{"formula": "C4H5N3O2", "sg": "P1", "xc": "rVV10", "remark": "doubtful", "CBM effective mass [m_0]": 2.54}
{"formula": "LaSeH", "sg": "P-6m2, #187", "case": "in the unit cell of LuSeH", "xc": "HSEsol", "theoretical minimum vertical band gap [eV]": 2.758, "median energy of optical transitions [eV]": 6.398}
{"formula": "Li2NbVS4", "sg": "P-6m2, #187", "xc": "SevenNet-0 (machine-learned potential)", "remark": "without LO-TO splitting", "highest optical phonon frequency at Γ [cm^-1]": 389}
{"formula": "CdSnP2 chalcopyrite", "case": "[110]–[001] shear strain: +5.4%", "xc": "HSE06", "theoretical bandgap [eV]": 1.02, "experimental value": "unstrained CdSnP2 (chalcopyrite, I-42d): band gap = 1.17 eV (direct, lowest interband transition A)"}